crystal & system & theory & remark & result \\
\hline
hydroxyl-covered monoclinic ZrO$_{2}$($\bar{1}$11) with a bridging OH density of 4.5 × 10¹⁴ cm⁻² & surface Zr atom (bonded to 2 H and 6 O; 1.7 Å below the adsorbate-free surface's top heavy atom) beside intact adsorbed SiH3(NiPr2), coverage 0.75 per nm² & PBEsol ΔSCF on r2SCAN+rVV10 geometries & its lab check passed, but had no case like this; a bond of the surface opens; less sure for a transition metal in a compound & ΔBE(Zr 3d5/2) vs. the substrate peak -0.48 eV \\
a-InGaZnO$_{4}$ (6.9 OH/nm²) & Zr atom (in C4H13N2OZr; bonded to O and 2 N, and to 2 O of the surface) of the adsorbed product of the step O-Zr(NMe2)3* + H2O → O-Zr(NMe2)2(OH)* + HNMe2 (earlier: Zr(NMe2)4 binds at O-H and loses NMe2 as HNMe2), coverage 0.86 per nm² & HSE06 ΔSCF on r2SCAN+rVV10 geometries & not checked against measurements; one small patch, and a learned potential made the glass; the surface is metastable, as it has a lower form; the product may have lower forms; less sure for a transition metal in a compound & Zr 3d5/2 core-level shift vs. Zr bonded to 4 N in gas-phase Zr(NMe2)4 0.74 eV \\
a-Si$_{2}$N$_{2}$O carrying 1.7 NH$_{2}$, 3.4 OH and 3.4 NH groups per square nanometre & Zr atom (bonded to 4 Cl, and to 2 N of the surface) of intact adsorbed ZrCl4, coverage 0.85 per nm² & r2SCAN ΔSCF on r2SCAN+rVV10 geometries & not checked against measurements; one small patch, and a learned potential made the glass; the surface is metastable, as it has a lower form; less sure for a transition metal in a compound & Zr 3d5/2 core-level shift with respect to Zr bound to 4 Cl atoms in gaseous ZrCl$_{4}$ -1.92 eV; ΔBE_initial(Zr 3d5/2) vs. Zr bonded to 4 Cl in ZrCl$_{4}$(g) -0.94 eV; final-state effect on the Zr 3d5/2 core-electron binding energy shift from Zr bonded to 4 Cl in gaseous ZrCl$_{4}$ -0.98 eV \\